Crystal	Symmetry	System	Method	Remark	Result	experimental value
hexagonal Ba2Zn2SiSn	P-6m2	-	DFT (PBEsol)	-	lattice constant a 4.473 Å; lattice parameter c 9.786 Å	-
TaMoS2Se2	-	I_S (next to 2 Mo and 1 Ta) in a sheet, 1/12 substitution	r2SCAN meta-GGA	-	DOS near E_F (about ±0.4 eV) 0.391 states/eV per atom	-
tetragonal Ti2TaSi2	P4/mbm	(101) surface plane, film 9.0 angstroms in thickness	DFT (PBEsol)	-	work function Φ 3.93 eV	-
BeZnS2	-	(010) film, about 7 Å thick ({110} on the underlying cubic axes), with Te for the outermost S	HSEsol	-	computed band gap 2.74 eV	-
MgYCuP2	P3m1	(11-20) surface, 12.0 Å film	DFT (PBEsol)	-	EA 3.30 eV	-
rhombohedral Nb2V3Fe	R-3m	Mo_Fe, 1/4 substitution	HSE06 hybrid DFT	doubtful: it includes the strain energy of another functional's geometry	ΔE_sub -1.35 eV	-
orthorhombic CaY2Se4	Imma	-	r2SCAN meta-GGA	-	formation energy -2.23 eV atom⁻¹	-
tetragonal Pu2Ni2Sn	P4/mbm	-	HSE06 hybrid DFT	not the ground state	total magnetic moment per atom 2.05 Bohr magnetons per atom	-
VPt3	P63/mmc	-	HISS	doubtful: the run may have ended in a false, metastable or unconverged electronic or spin state	DOS near E_F (about ±0.4 eV) 0.641 states/eV per atom; spin polarization near the Fermi level 58.80 %; highest spin moment of any atom 2.077 μ_B	VPt3 (phase not stated): ordered moment 1 μB (for V, 1.7 K, atomically ordered)
Pd3NiGa4	R3	Zn substituting for Ga (next to 6 Ga, 1 Ni and 6 Pd), 25% Zn	WC	-	DOS near E_F (about ±0.4 eV) 0.425 states/eV per atom	-
Li6UO6	R-3m	N substituting for O, 1 in 24	HSE06 hybrid DFT	-	computed largest energy gap near the Fermi level 1.908 eV; computed energy of the lowest unoccupied state relative to the highest occupied state 1.900 eV; net magnetic moment of the simulation cell (spin only) 1 μ_B; highest spin moment of any atom 0.436 μ_B	-
K3F2Br	Immm	(100) surface, 12.8 Å film	r2SCAN meta-GGA	-	E_vac − E_VBM 5.29 eV	-
orthorhombic TaIr	Pmma	Sc_Ta (site 2 of 2), 1/12 substitution	DFT (PBEsol)	-	DOS near E_F (about ±0.4 eV) 0.770 states/eV per atom	-
RhCo3Pt	-	(11-20) film, ~8 Å thick, outermost Rh replaced by Ir	DFT (PBEsol)	-	DOS near E_F (about ±0.2 eV) 1.280 states/eV per atom; spin polarization near the Fermi level -30.66 %; highest spin moment of any atom 1.976 μ_B	-
orthorhombic Ag2In	Pnma	(010) surface plane, film 6.3 angstroms in thickness	HISS	doubtful: it includes the strain energy of another functional's geometry	E_surf 0.81 J/m^2	-
trigonal VBr2	P-3m1	neutral Br_i, 27-atom host supercell, V-rich regime	r2SCAN+rVV10	not the ground state	defect formation energy 4.30 eV	-
Ta6NbMo	Cmmm	-	DFT (PBEsol)	-	DOS near E_F (about ±0.4 eV) 1.224 states/eV per atom	-
trigonal Y3ZnAl2	P-3m1	-	r2SCAN meta-GGA	-	DOS near E_F (about ±0.4 eV) 0.486 states/eV per atom	-
triclinic ordered InP0.5Sb0.5	P1	Bi_Sb (site 2 of 2), 1/9 substitution	DFT (PBEsol)	-	ΔE_sub 0.31 eV	-
rhombohedral Al3B2P5	R3m	Cd_Al (site 2 of 3), 1/9 substitution	r2SCAN meta-GGA	-	ΔE_sub 2.28 eV	-
wolframite-type NiWO4	-	Se_O (next to 1 Ni and 2 W), 1/16 substitution	r2SCAN meta-GGA	not the ground state	lattice constant a 4.804 Å; unit-cell edge length b 5.799 Å; lattice parameter c 5.034 Å; average distance from the dopant site to its 3 nearest neighbors 2.482 Å; volume change per atom 9.218 %	-
tetragonal Ti6CN2	P4_2/mnm	-	DFT (PBEsol)	-	DOS near E_F (about ±0.4 eV) 0.550 states/eV per atom; VRH shear modulus G 130.2 GPa; Young's modulus E in the Hill approximation 324.2 GPa; second-order elastic constant C11 340.5 GPa; second-order elastic constant C12 173.0 GPa; second-order elastic constant C13 112.0 GPa	-
monoclinic Zr2PtGe	P2_1/m	(010) surface plane, film 3.9 angstroms in thickness	r2SCAN meta-GGA	-	average nearest-neighbor distance 2.638 Å; slab thickness between the outermost nuclei 2.404 Å; shortest interatomic distance 2.595 Å	-
WPd4	R-3m	(10-11) surface, 7.1 Å film	WC	-	DOS near E_F (about ±0.2 eV) 1.399 states/eV per atom	-
TiVGe	Pnma	(001) surface, 12.0 Å film	DFT (PBEsol)	-	DOS near E_F (about ±0.2 eV) 0.888 states/eV per atom	-
rhombohedral In6Al7	R-3m	(10-11) surface plane, film 14.3 angstroms in thickness	DFT (PBEsol)	-	DOS near E_F (about ±0.2 eV) 0.460 states/eV per atom	-
CaCo2Si2	-	(100) film, film thickness ~10 Å	DFT (PBEsol)	-	lattice constant a 3.845 Å; unit-cell edge length b 9.812 Å; average nearest-neighbor distance 2.371 Å; thickness excluding van der Waals radii 7.904 Å	-
Y2VO5	C2/c	P substituting for V, 1 in 4	r2SCAN meta-GGA	-	lattice constant a 15.01 Å; unit-cell edge length b 6.762 Å; lattice parameter c 10.34 Å; average distance from the dopant site to its 4 nearest neighbors 1.545 Å; volume change per atom -1.060 %	-
orthorhombic CoPTe	Pmn2_1	neutral Co_P, 24-site supercell	r2SCAN meta-GGA	doubtful: the average over energy may be far from the value at the Fermi level itself, and can even change the other way	DOS near E_F (about ±0.4 eV) 0.248 states/eV per atom	-
tetragonal Rh8Ni	I4/mmm	-	r2SCAN meta-GGA	-	lattice constant a 8.001 Å; lattice parameter c 3.772 Å; calculated density 12.13 g/cm^3; average nearest-neighbor distance 2.657 Å; shortest interatomic distance 2.652 Å	-
LaFI2	-	sheet	r2SCAN meta-GGA	-	E_vac − E_VBM 6.82 eV	-
monoclinic Hf2Zr2VSe10	C2/m	-	optB88-vdW	doubtful: it includes the strain energy of another functional's geometry	formation energy -1.28 eV atom⁻¹	-